Calculated properties

transition state of the gas-phase protolysis Rh(hfac)(CO)2 + HCOOH → Rh(HCOO)(CO)2 + Hhfac, singlet path; Hhfac: hexafluoroacetylacetone (enol), hfac: hexafluoroacetylacetonate | ωB97X-D3(BJ) | breaking Rh–O bond length 2.08 Å | order of the breaking rhodium-oxygen bond from Mayer analysis 0.14 | breaking H–O bond length 1.29 Å | order of the breaking hydrogen-oxygen bond from Mayer analysis 0.36 | length of the forming Rh–O bond 2.06 Å | Mayer bond order (MBO) of the Rh–O bond being formed 0.30